Simulation summary

crystal; space group; theory; G [GPa]; modulus of elasticity in tension [GPa]
CuAu2SbTe4; I-42m; r²SCAN+rVV10; 13; 35
Cu2ZnO4; I41/a; r²SCAN+U; 56; 149